Relaxed structures from a DFT study of interstitial C near the interface of Al2O3 on 4H-SiC(0001)

They can include metastable forms and reference structures, such as a clean host or a free molecule. Learned potentials proposed many of the starting structures, and made any amorphous part.

A periodic cell (Al50C76H4O81Si75, charge -3, net moment 1 μB), relaxed in r2SCAN:
286
Lattice="11.0974 0 0 -0.4268 11.0892 0 0.2194 0.2714 24.2736" pbc="T T T"
C 8.166 0.768 0.112
C 0.073 0.018 0.233
C 7.31 3.73 0.226
C 4.306 4.473 0.191
C 6.475 6.669 0.166
C 3.472 7.545 0.229
C 0.439 8.215 0.176
C 5.568 9.634 0.216
C 5.181 1.526 0.331
C 2.246 2.367 0.323
C 10.3 3.084 0.264
C 1.281 5.216 0.311
C 8.648 8.9 0.257
C 2.606 10.506 0.3
C 9.454 5.98 0.406
Si 4.75 6.218 0.747
Si 6.478 0.245 0.803
Si 0.461 1.826 0.754
Si 8.609 2.505 0.781
Si 5.612 3.28 0.842
Si 1.719 7.02 0.755
Si 6.869 8.412 0.768
Si 9 10.663 0.825
Si 7.729 5.456 0.853
Si 9.916 7.696 0.939
Si 3.908 9.216 0.889
Si 0.901 9.881 0.869
Si 3.491 1.088 0.983
Si 2.642 4.075 0.968
Si 10.692 4.73 0.998
C 6.47 0.297 2.737
C 0.504 1.777 2.712
C 8.594 2.509 2.729
C 4.745 6.231 2.706
C 1.768 6.96 2.72
C 6.903 8.43 2.713
C 9.027 10.658 2.741
C 3.481 1.069 2.833
C 5.604 3.271 2.758
C 2.623 4.026 2.828
C 7.732 5.472 2.765
C 9.889 7.701 2.818
C 3.891 9.21 2.792
C 0.928 9.913 2.772
C 10.725 4.741 2.855
Si 1.762 0.551 3.39
Si 9.879 1.294 3.356
Si 6.893 2.024 3.363
Si 3.914 2.795 3.426
Si 0.911 3.499 3.408
Si 9.003 4.232 3.397
Si 6.023 5 3.374
Si 3.051 5.761 3.386
Si 0.075 6.473 3.416
Si 8.166 7.201 3.381
Si 5.185 7.952 3.351
Si 2.197 8.678 3.388
Si 10.307 9.431 3.389
Si 7.318 10.154 3.361
Si 4.345 10.909 3.408
C 1.764 0.549 5.293
C 9.877 1.295 5.276
C 6.882 2.026 5.282
C 3.905 2.777 5.317
C 0.917 3.498 5.307
C 9.011 4.241 5.301
C 6.026 4.992 5.287
C 3.049 5.738 5.298
C 0.069 6.468 5.312
C 8.164 7.203 5.29
C 5.181 7.941 5.276
C 2.192 8.675 5.297
C 10.302 9.431 5.29
C 7.313 10.155 5.276
C 4.328 10.903 5.305
Si 6.461 0.298 5.91
Si 3.472 1.044 5.918
Si 0.485 1.776 5.914
Si 8.585 2.517 5.909
Si 5.615 3.268 5.92
Si 2.623 4.009 5.924
Si 10.728 4.737 5.915
Si 7.735 5.48 5.913
Si 4.754 6.222 5.923
Si 1.77 6.958 5.933
Si 9.874 7.702 5.907
Si 6.883 8.433 5.91
Si 3.902 9.171 5.914
Si 0.913 9.91 5.911
Si 9.018 10.658 5.899
C 6.449 0.29 7.803
C 3.468 1.041 7.807
C 0.486 1.773 7.803
C 8.577 2.514 7.808
C 5.614 3.266 7.816
C 2.624 4.001 7.821
C 10.729 4.734 7.809
C 7.741 5.48 7.804
C 4.752 6.213 7.827
C 1.768 6.946 7.826
C 9.871 7.702 7.793
C 6.876 8.43 7.809
C 3.896 9.168 7.815
C 0.913 9.901 7.802
C 9.012 10.655 7.793
Si 8.144 0.781 8.432
Si 5.181 1.536 8.434
Si 2.194 2.275 8.439
Si 10.292 3.001 8.418
Si 9.448 5.982 8.434
Si 0.48 8.175 8.441
Si 8.584 8.926 8.431
Si 2.615 10.403 8.443
Si 10.728 11.129 8.422
Si 7.313 3.771 8.46
Si 4.332 4.485 8.469
Si 1.34 5.221 8.459
Si 6.465 6.701 8.461
Si 3.473 7.446 8.463
Si 5.599 9.655 8.466
C 8.117 0.771 10.328
C 5.171 1.54 10.306
C 2.192 2.276 10.346
C 10.279 2.988 10.297
C 9.464 5.996 10.309
C 0.485 8.162 10.335
C 8.577 8.93 10.312
C 2.609 10.408 10.341
C 10.726 11.114 10.308
C 7.321 3.785 10.378
C 4.33 4.468 10.387
C 1.339 5.202 10.368
C 6.471 6.69 10.352
C 3.463 7.44 10.364
C 5.586 9.643 10.381
Si 3.474 1.048 10.937
Si 0.471 1.759 10.889
Si 8.567 2.495 10.869
Si 10.701 4.725 10.936
Si 0.909 9.881 10.947
Si 8.997 10.649 10.905
Si 6.394 0.286 10.996
Si 5.625 3.236 11.008
Si 2.619 3.985 10.99
Si 7.797 5.527 11.037
Si 4.765 6.21 10.971
Si 1.754 6.923 10.974
Si 9.865 7.719 10.96
Si 6.881 8.412 11.006
Si 3.873 9.165 10.995
H 0.475 1.724 12.365
O 8.491 2.413 12.526
O 10.605 4.665 12.52
H 4.739 6.2 12.462
O 9.074 10.726 12.54
O 6.166 0.347 12.619
O 3.53 1.101 12.595
O 1.819 6.901 12.627
O 9.764 7.893 12.612
O 6.938 8.269 12.601
O 3.727 9.265 12.643
O 0.888 9.7 12.59
O 5.678 3.11 12.654
O 2.685 3.957 12.679
O 8.04 5.683 12.669
Al 8.131 7.426 13.591
Al 4.253 10.93 13.607
Al 9.571 1.064 13.733
Al 7.008 2.395 13.662
Al 9.371 4.186 13.676
Al 2.059 8.49 13.672
Al 10.181 9.436 13.699
Al 3.532 2.6 13.814
Al 2.534 5.349 14.007
O 10.29 2.654 14.154
O 10.493 11.153 14.39
O 7.946 1.034 14.56
O 7.759 3.781 14.572
O 8.736 8.875 14.634
O 2.748 10.17 14.642
O 4.765 1.58 14.679
O 2.019 1.757 14.711
O 2.874 7.012 14.738
O 3.808 4.211 14.834
O 0.517 8.824 14.776
Al 1.096 11.01 14.873
O 1.197 4.55 14.994
O 9.745 5.299 15.049
Al 0.648 2.822 15.085
O 5.252 10.285 15.111
O 7.584 6.817 15.238
Al 6.693 11.145 15.741
Al 7.893 5.139 15.755
Al 0.091 5.511 16.038
Al 3.92 9.52 16.08
Al 8.145 8.367 16.27
Al 4.706 1.341 16.416
Al 4.383 4.328 16.513
Al 2.845 7.115 16.518
O 0.965 6.904 16.601
Al 0.375 8.624 16.631
O 0.624 10.689 16.606
O 11.014 2.376 16.653
O 6.209 4.317 16.705
O 4.562 7.897 16.741
O 6.424 1.397 16.807
O 2.36 8.854 16.86
O 7.455 10.037 16.857
O 3.617 10.972 17.129
O 9.722 8.414 17.162
O 4.02 2.731 17.281
O 8.847 5.046 17.318
O 3.191 5.48 17.319
Al 0.284 0.964 17.66
Al 6.921 2.919 17.654
O 0.309 4.72 17.677
Al 10.075 3.528 17.828
O 7.254 7.457 17.753
Al 1.964 10.407 17.868
O 8.594 2.551 18.051
O 1.957 1.056 18.267
Al 5.464 7.72 18.29
Al 8.634 6.486 18.395
Al 1.827 5.113 18.542
O 9.695 11.137 18.511
O 0.661 9.042 18.583
Al 7.199 10.25 18.643
Al 3.229 2.125 18.823
O 5.607 9.506 18.77
Al 9.987 9.05 19.104
O 10.708 2.467 19.232
O 6.307 3.396 19.308
O 2.318 3.558 19.321
Al 9.171 1.339 19.395
O 5.519 6.21 19.424
O 9.855 7.213 19.435
O 7.368 0.771 19.464
O 4.695 1.211 19.473
O 3.736 7.846 19.477
O 2.704 10.059 19.466
Al 4.4 10.491 19.55
O 8.241 9.295 19.635
O 1.646 6.466 19.7
Al 1.973 8.275 19.661
O 8.27 5.411 19.781
Al 6.625 4.998 19.974
Al 6.042 2.022 20.408
Al 0.948 2.813 20.417
Al 4.406 6.849 20.723
C 1.972 0.985 20.876
O 0.536 4.477 20.962
Al 9.49 6.251 20.973
O 10.29 9.593 20.994
O 9.421 0.797 21.131
O 4.369 10.312 21.318
O 1.655 8.768 21.411
Al 8.467 9.176 21.442
Al 1.38 5.938 21.467
Al 2.505 10.307 21.453
Al 11.159 0.526 21.563
O 4.633 2.767 21.572
O 3.411 5.625 21.586
O 8.233 7.348 21.654
O 5.623 7.752 21.66
O 7.248 2.262 21.792
O 6.48 5.05 21.795
O 10.971 6.938 21.823
O 0.134 2.307 21.978
O 7.038 10.19 21.994
Al 3.303 1.645 22.116
O 9.254 4.637 22.067
Al 8.13 0.747 22.367
Al 0.029 8.678 22.437
Al 7.703 3.888 22.541
Al 6.817 6.762 22.477
Al 5.342 9.38 22.535
Al 10.868 3.915 22.603
Al 4.058 4.25 22.577
O 9.267 9.098 23.122
O 0.003 10.936 23.118
O 2.821 11.173 23.117
O 2.77 2.945 23.158
O 1.225 5.159 23.168
O 3.797 8.405 23.166
H 5.404 1.804 23.51
H 9.764 6.272 23.595

A periodic cell (Al50C76H4O81Si75), relaxed in r2SCAN:
286
Lattice="11.0974 0 0 -0.4268 11.0892 0 0.2194 0.2714 24.2736" pbc="T T T"
C 8.126 0.847 0.157
C 4.252 4.451 0.211
C 3.39 7.515 0.237
C 0.416 8.204 0.184
C 8.497 8.928 0.186
C 5.522 9.655 0.208
C 0.027 0.148 0.271
C 5.134 1.54 0.328
C 10.284 3.094 0.254
C 7.283 3.776 0.255
C 6.438 6.681 0.299
C 2.553 10.484 0.273
C 2.179 2.349 0.398
C 1.255 5.226 0.359
C 9.414 5.99 0.424
Si 6.442 0.289 0.816
Si 8.57 2.544 0.823
Si 4.703 6.2 0.779
Si 6.837 8.438 0.845
Si 0.827 9.925 0.833
Si 8.941 10.664 0.763
Si 0.419 1.856 0.905
Si 5.577 3.288 0.862
Si 7.691 5.472 0.937
Si 1.668 7.008 0.85
Si 9.797 7.762 0.863
Si 3.873 9.215 0.891
Si 3.453 1.083 0.983
Si 2.604 4.062 1.012
Si 10.658 4.758 1.046
C 6.432 0.314 2.734
C 8.566 2.542 2.748
C 4.69 6.238 2.719
C 0.872 9.94 2.74
C 8.991 10.683 2.709
C 3.438 1.067 2.827
C 0.46 1.832 2.798
C 5.57 3.282 2.765
C 7.699 5.488 2.813
C 1.713 6.975 2.756
C 9.831 7.733 2.771
C 6.84 8.453 2.754
C 3.844 9.206 2.769
C 2.582 4.039 2.857
C 10.683 4.76 2.88
Si 1.717 0.571 3.401
Si 9.836 1.31 3.377
Si 6.86 2.042 3.371
Si 3.879 2.801 3.432
Si 8.966 4.252 3.439
Si 5.983 5.011 3.393
Si 3.007 5.771 3.415
Si 0.008 6.507 3.42
Si 8.125 7.229 3.395
Si 5.139 7.957 3.368
Si 2.141 8.704 3.383
Si 10.253 9.454 3.372
Si 7.287 10.177 3.362
Si 4.309 10.916 3.401
Si 0.875 3.533 3.463
C 1.732 0.563 5.294
C 9.842 1.309 5.288
C 6.855 2.042 5.28
C 3.875 2.789 5.316
C 0.885 3.528 5.339
C 8.982 4.256 5.326
C 5.993 5.006 5.293
C 3.012 5.754 5.31
C 0.022 6.49 5.311
C 8.136 7.221 5.295
C 5.145 7.953 5.274
C 2.155 8.695 5.282
C 10.267 9.447 5.276
C 7.286 10.176 5.269
C 4.3 10.912 5.29
Si 6.436 0.314 5.899
Si 3.444 1.057 5.905
Si 0.454 1.796 5.917
Si 8.556 2.531 5.921
Si 5.587 3.28 5.917
Si 2.595 4.024 5.935
Si 10.694 4.761 5.936
Si 7.704 5.497 5.921
Si 4.723 6.236 5.918
Si 1.727 6.976 5.926
Si 9.841 7.725 5.912
Si 6.855 8.451 5.898
Si 3.87 9.182 5.896
Si 0.877 9.923 5.9
Si 8.987 10.672 5.896
C 6.432 0.306 7.79
C 3.451 1.055 7.789
C 0.467 1.792 7.804
C 8.556 2.53 7.817
C 5.596 3.276 7.81
C 2.604 4.015 7.825
C 10.702 4.753 7.825
C 7.717 5.496 7.813
C 4.734 6.224 7.807
C 1.732 6.96 7.818
C 9.85 7.72 7.801
C 6.859 8.445 7.791
C 3.874 9.174 7.786
C 0.889 9.912 7.79
C 8.991 10.667 7.787
Si 8.132 0.798 8.423
Si 5.162 1.548 8.411
Si 2.182 2.287 8.429
Si 10.27 3.017 8.421
Si 4.317 4.5 8.446
Si 9.423 6.002 8.441
Si 6.441 6.723 8.443
Si 3.446 7.445 8.419
Si 0.457 8.192 8.444
Si 8.563 8.943 8.424
Si 5.582 9.667 8.421
Si 2.6 10.415 8.393
Si 10.707 11.148 8.394
Si 7.293 3.783 8.462
Si 1.316 5.233 8.458
C 8.123 0.785 10.329
C 5.167 1.546 10.293
C 10.267 2.999 10.307
C 4.327 4.483 10.348
C 9.443 6.017 10.321
C 6.45 6.72 10.334
C 3.439 7.422 10.303
C 8.564 8.948 10.312
C 5.574 9.654 10.323
C 2.615 10.41 10.278
C 10.721 11.136 10.273
C 2.203 2.279 10.351
C 7.303 3.794 10.396
C 1.321 5.208 10.372
C 0.473 8.189 10.372
Si 6.406 0.289 10.925
Si 3.483 1.028 10.9
Si 0.472 1.774 10.853
Si 8.557 2.51 10.899
Si 10.679 4.739 10.936
Si 4.749 6.221 10.935
Si 3.865 9.131 10.869
Si 0.921 9.93 10.876
Si 9.008 10.661 10.887
Si 5.599 3.25 10.972
Si 2.629 4.005 10.971
Si 7.76 5.55 11.016
Si 1.749 6.924 10.961
Si 9.843 7.738 10.967
Si 6.857 8.44 10.974
H 0.519 1.691 12.337
H 4.715 6.221 12.426
O 10.546 4.679 12.517
O 3.762 9.134 12.518
O 0.999 9.947 12.547
O 9.164 10.727 12.532
O 6.213 0.298 12.564
O 3.544 0.951 12.604
O 8.498 2.431 12.564
O 5.562 3.082 12.634
O 2.798 4.003 12.646
O 7.926 5.759 12.643
O 1.849 6.891 12.617
O 9.716 7.941 12.64
O 6.901 8.367 12.595
Al 4.334 10.657 13.388
Al 8.082 7.394 13.482
Al 9.697 1.056 13.721
Al 3.917 2.771 13.715
Al 9.416 4.029 13.678
Al 2.156 8.411 13.666
Al 10.247 9.481 13.669
Al 6.929 2.259 13.771
Al 1.871 0.213 13.877
Al 2.641 5.359 13.964
O 10.427 2.606 14.126
O 10.751 11.184 14.302
O 2.818 10.19 14.439
O 8.054 0.864 14.497
O 2.24 1.885 14.526
O 7.783 3.706 14.572
O 0.514 8.636 14.577
O 8.545 9.129 14.587
O 5.26 1.818 14.675
O 3.074 7.044 14.668
O 3.998 4.328 14.765
O 5.35 10.052 14.804
Al 7.14 10.316 14.903
O 1.318 4.516 14.966
O 9.803 5.187 15.031
Al 0.789 2.768 15.085
O 7.714 6.836 15.198
Al 7.993 5.097 15.686
Al 0.187 5.488 15.951
Al 4.036 9.567 15.953
Al 8.198 8.28 16.27
Al 5.089 1.404 16.363
Al 4.532 4.395 16.442
O 1.146 6.851 16.442
Al 2.973 7.16 16.447
Al 0.574 8.628 16.384
O 11.003 2.315 16.618
O 2.434 8.944 16.551
O 7.318 9.875 16.632
O 6.324 4.417 16.772
O 3.739 11.092 16.841
O 4.63 8.017 16.905
O 9.877 8.139 16.857
O 0.376 10.45 16.918
O 4.204 2.766 17.128
O 6.633 1.437 17.206
O 8.891 4.999 17.259
O 3.344 5.525 17.253
O 0.385 4.713 17.639
Al 2.066 10.548 17.591
Al 11.181 0.835 17.727
Al 10.143 3.498 17.761
O 7.419 7.46 17.808
Al 6.928 3.102 17.901
O 1.976 1.123 18.135
Al 7.081 11.055 18.055
O 9.303 0.447 18.156
Al 5.764 7.969 18.297
Al 1.966 5.152 18.398
Al 8.503 6.202 18.429
O 0.898 8.443 18.42
Al 3.338 2.135 18.54
O 8.578 2.97 18.506
Al 10.32 8.287 18.553
O 5.8 9.74 18.781
O 10.816 2.314 19.119
O 2.823 9.958 19.077
O 2.428 3.549 19.174
O 9.862 6.831 19.348
O 6.028 3.569 19.439
O 4.597 1.216 19.458
Al 9.054 1.57 19.567
O 5.404 6.596 19.594
C 9.741 9.766 19.63
Al 4.407 10.505 19.593
O 7.273 1.022 19.705
O 1.887 6.347 19.717
Al 2.042 8.373 19.704
O 7.997 5.513 19.931
O 10.621 10.728 19.857
Al 1.096 2.776 20.089
Al 6.335 5.177 20.091
O 8.722 9.604 20.343
Al 5.904 2.076 20.49
O 3.603 8.249 20.525
O 1.64 1.37 21.009
Al 9.441 6.275 21.028
O 0.667 4.113 21.149
Al 4.473 6.97 21.196
O 9.618 1.312 21.32
O 1.494 9.076 21.322
Al 1.555 5.728 21.403
O 4.566 10.409 21.394
Al 11.186 0.314 21.579
O 4.43 2.569 21.642
O 3.479 5.494 21.654
O 0.021 6.84 21.671
O 7.166 2.455 21.866
O 6.401 5.241 21.913
O 5.816 7.974 21.926
O 9.275 4.696 22.048
O 8.449 7.448 21.986
Al 3.109 9.394 21.967
Al 2.983 1.466 22.166
O 10.312 9.755 22.237
O 7.314 10.465 22.168
Al 8.652 9.251 22.349
Al 8.224 1.076 22.435
Al 0.343 8.428 22.49
Al 5.782 9.706 22.507
Al 7.646 4.029 22.578
Al 3.969 4.071 22.659
Al 10.864 4.102 22.733
Al 6.921 6.86 22.675
O 3.485 8.02 23.048
O 2.774 10.942 23.017
O 0.555 0.865 23.189
O 2.618 2.853 23.206
O 1.211 5.217 23.199
H 5.344 1.804 23.507
H 9.665 6.233 23.613

A periodic cell (Al50C76H4O81Si75, charge -1, net moment 1 μB), relaxed in r2SCAN:
286
Lattice="11.0974 0 0 -0.4268 11.0892 0 0.2194 0.2714 24.2736" pbc="T T T"
C 0.028 0.158 0.235
C 8.119 0.86 0.16
C 4.25 4.462 0.214
C 3.387 7.527 0.243
C 0.407 8.22 0.16
C 8.492 8.939 0.158
C 5.515 9.667 0.217
C 5.13 1.551 0.332
C 10.281 3.104 0.252
C 7.281 3.788 0.257
C 6.439 6.693 0.288
C 2.55 10.494 0.278
C 2.176 2.361 0.4
C 1.252 5.239 0.36
C 9.409 6.002 0.416
Si 8.938 10.662 0.725
Si 6.44 0.299 0.815
Si 8.566 2.552 0.82
Si 4.705 6.212 0.774
Si 1.658 7.025 0.838
Si 9.782 7.784 0.837
Si 6.849 8.454 0.825
Si 0.82 9.936 0.818
Si 0.414 1.861 0.891
Si 5.575 3.299 0.862
Si 7.689 5.485 0.93
Si 3.87 9.227 0.898
Si 3.45 1.094 0.985
Si 2.601 4.075 1.012
Si 10.654 4.77 1.04
C 6.43 0.325 2.735
C 8.564 2.553 2.748
C 4.69 6.249 2.718
C 6.838 8.463 2.748
C 0.869 9.951 2.733
C 8.992 10.694 2.695
C 3.437 1.078 2.829
C 0.457 1.839 2.789
C 5.568 3.293 2.767
C 7.698 5.5 2.81
C 1.709 6.988 2.75
C 9.829 7.744 2.761
C 3.842 9.217 2.775
C 2.58 4.05 2.857
C 10.68 4.771 2.876
Si 1.714 0.58 3.396
Si 9.834 1.316 3.368
Si 6.859 2.052 3.369
Si 3.877 2.812 3.432
Si 8.964 4.263 3.435
Si 5.982 5.023 3.39
Si 3.004 5.784 3.41
Si 0.003 6.519 3.412
Si 8.124 7.242 3.386
Si 5.141 7.968 3.364
Si 2.137 8.716 3.379
Si 10.25 9.465 3.361
Si 7.289 10.186 3.351
Si 4.308 10.927 3.401
Si 0.872 3.542 3.456
C 1.731 0.573 5.291
C 9.841 1.319 5.284
C 6.854 2.053 5.28
C 3.873 2.801 5.318
C 0.883 3.538 5.335
C 8.981 4.267 5.324
C 5.992 5.017 5.292
C 3.01 5.766 5.308
C 0.021 6.5 5.307
C 8.135 7.231 5.291
C 5.144 7.964 5.274
C 2.153 8.706 5.281
C 10.267 9.458 5.271
C 7.286 10.186 5.264
C 4.299 10.924 5.292
Si 6.437 0.324 5.896
Si 3.443 1.067 5.905
Si 0.453 1.806 5.914
Si 8.555 2.542 5.918
Si 5.587 3.291 5.917
Si 2.593 4.036 5.934
Si 10.693 4.772 5.933
Si 7.704 5.508 5.92
Si 4.722 6.247 5.917
Si 1.725 6.988 5.924
Si 9.84 7.735 5.907
Si 6.855 8.462 5.893
Si 3.868 9.193 5.896
Si 0.875 9.934 5.898
Si 8.987 10.682 5.892
C 6.434 0.316 7.787
C 3.45 1.066 7.79
C 0.468 1.803 7.802
C 8.556 2.54 7.814
C 5.596 3.288 7.811
C 2.603 4.026 7.826
C 10.702 4.764 7.823
C 7.717 5.506 7.813
C 4.732 6.234 7.807
C 1.73 6.972 7.818
C 9.849 7.73 7.798
C 6.859 8.455 7.788
C 3.873 9.186 7.787
C 0.889 9.925 7.788
C 8.992 10.677 7.784
Si 8.134 0.807 8.422
Si 5.164 1.558 8.41
Si 2.182 2.298 8.433
Si 10.27 3.027 8.419
Si 9.424 6.012 8.442
Si 6.439 6.733 8.442
Si 3.445 7.457 8.421
Si 0.454 8.207 8.443
Si 8.563 8.952 8.422
Si 5.583 9.677 8.42
Si 2.599 10.427 8.399
Si 10.707 11.159 8.396
Si 7.294 3.792 8.464
Si 4.316 4.51 8.451
Si 1.315 5.244 8.462
C 8.126 0.792 10.325
C 5.172 1.556 10.287
C 10.268 3.008 10.3
C 9.444 6.026 10.322
C 6.448 6.73 10.329
C 3.439 7.436 10.302
C 8.564 8.955 10.311
C 5.577 9.664 10.321
C 2.616 10.424 10.287
C 10.72 11.148 10.273
C 2.203 2.29 10.356
C 7.307 3.801 10.399
C 4.327 4.492 10.355
C 1.32 5.222 10.378
C 0.468 8.208 10.365
Si 6.41 0.298 10.926
Si 3.491 1.043 10.907
Si 0.47 1.785 10.86
Si 8.562 2.514 10.902
Si 10.677 4.744 10.938
Si 4.748 6.233 10.937
Si 3.869 9.144 10.875
Si 0.919 9.946 10.889
Si 9.009 10.667 10.891
Si 5.603 3.256 10.98
Si 2.628 4.016 10.982
Si 7.758 5.56 11.017
Si 1.743 6.948 10.96
Si 9.843 7.747 10.969
Si 6.858 8.448 10.976
H 0.499 1.71 12.342
H 4.72 6.237 12.426
O 10.536 4.655 12.516
O 3.785 9.148 12.519
O 9.159 10.72 12.534
O 6.226 0.309 12.564
O 3.59 0.987 12.603
O 8.512 2.413 12.565
O 5.57 3.074 12.639
O 7.907 5.774 12.638
O 1.818 6.942 12.602
O 9.714 7.938 12.643
O 6.906 8.374 12.595
O 0.985 9.968 12.556
O 2.796 3.992 12.657
Al 4.345 10.669 13.404
Al 8.074 7.391 13.495
Al 9.689 1.033 13.74
Al 3.914 2.707 13.711
Al 9.434 3.993 13.696
Al 2.157 8.384 13.693
Al 10.235 9.455 13.693
Al 6.929 2.23 13.77
Al 2.65 5.276 14.028
Al 1.397 11.238 13.955
O 10.429 2.574 14.16
O 10.713 11.148 14.335
O 2.822 10.173 14.436
O 8.049 0.84 14.505
O 2.221 1.827 14.542
O 7.785 3.685 14.56
O 0.521 8.636 14.597
O 8.55 9.105 14.603
O 5.261 1.769 14.675
O 3.082 6.98 14.658
O 4.003 4.259 14.783
O 5.362 10.032 14.809
Al 7.15 10.295 14.946
O 1.314 4.455 14.998
O 9.807 5.176 15.018
Al 0.779 2.701 15.155
O 7.716 6.818 15.205
Al 7.994 5.073 15.682
Al 0.178 5.453 15.967
Al 4.064 9.537 15.972
Al 8.224 8.249 16.305
Al 5.102 1.382 16.378
O 1.165 6.809 16.42
Al 2.986 7.131 16.441
Al 0.578 8.591 16.427
Al 4.542 4.358 16.461
O 2.46 8.907 16.531
O 11.012 2.252 16.675
O 7.327 9.835 16.661
O 6.329 4.381 16.775
O 3.751 11.066 16.838
O 4.655 7.985 16.898
O 9.895 8.076 16.894
O 0.4 10.418 16.924
O 4.203 2.736 17.136
O 6.637 1.413 17.222
O 8.896 4.955 17.238
O 3.355 5.501 17.253
O 0.384 4.686 17.643
Al 2.079 10.543 17.583
Al 10.153 3.445 17.789
O 7.428 7.418 17.817
Al 11.158 0.727 17.879
Al 6.94 3.072 17.926
O 9.262 0.51 18.112
Al 7.108 11.018 18.11
O 1.993 1.101 18.151
Al 5.781 7.954 18.3
Al 1.962 5.146 18.396
Al 8.527 6.157 18.413
O 0.928 8.387 18.387
Al 3.334 2.123 18.556
O 8.574 2.983 18.562
Al 10.347 8.25 18.631
O 5.788 9.721 18.788
O 2.833 9.933 19.063
O 10.811 2.344 19.164
O 2.438 3.551 19.175
O 9.915 6.721 19.321
O 6.007 3.571 19.444
O 4.592 1.21 19.472
Al 9.057 1.541 19.588
O 5.4 6.599 19.601
C 9.776 9.708 19.614
Al 4.404 10.502 19.596
O 7.251 1.035 19.724
O 1.893 6.334 19.72
Al 2.036 8.372 19.703
O 10.617 10.856 19.727
O 7.99 5.502 19.921
Al 1.104 2.796 20.096
Al 6.331 5.177 20.088
O 8.593 9.787 20.236
Al 5.9 2.078 20.497
O 3.58 8.234 20.549
O 1.667 1.391 20.996
Al 9.453 6.255 21.003
O 0.678 4.126 21.16
Al 4.482 6.972 21.202
O 9.618 1.339 21.348
O 1.481 9.099 21.316
Al 1.557 5.74 21.407
O 4.542 10.404 21.396
Al 11.195 0.314 21.498
O 4.43 2.572 21.654
O 3.483 5.501 21.667
O 0.022 6.841 21.672
O 7.155 2.476 21.879
O 6.403 5.265 21.914
O 8.447 7.461 21.899
O 5.818 7.996 21.927
Al 8.603 9.302 22.029
Al 3.093 9.393 21.971
O 9.275 4.702 22.052
Al 2.977 1.468 22.173
O 10.271 9.782 22.168
O 7.262 10.51 22.163
Al 8.218 1.097 22.438
Al 0.291 8.457 22.453
Al 5.76 9.722 22.52
Al 7.641 4.046 22.576
Al 3.971 4.075 22.66
Al 10.863 4.105 22.729
Al 6.945 6.893 22.659
O 2.786 10.948 23.028
O 0.582 0.847 23.146
O 3.494 8.034 23.059
O 2.62 2.862 23.212
O 1.21 5.221 23.205
H 5.341 1.816 23.512
H 9.66 6.243 23.604
